| Formula | Functional | Remark | Reaction energy with each species adsorbed separately [eV] |
|---|---|---|---|
| step HfF* + H* → Hf* + HF* on Si-terminated HfSi(210) with axes ordered b < c < a | rev-vdW-DF2 | this method puts whole depositions too far uphill | 2.32 |